Computed values

Crystal	Space group	Case	Method	Remark	Result
CdGaPS	R3m	F on S's site, in the growth that favours it most	r2SCAN with HSE06 band edges	further charges may be stable	ΔHf (EF = E_VBM + Eg/2) 0.54 eV
tetragonal Zn3BeS4	I-42m, #121	sulfur vacancy	r2SCAN with HSE06 band edges	further charges may be stable	transition level (2+/0) above Ev 1.54 eV; transition level (2+/0) below Ec 2.46 eV; transition level (0/2−) above Ev 3.38 eV; transition level (0/2−) below Ec 0.62 eV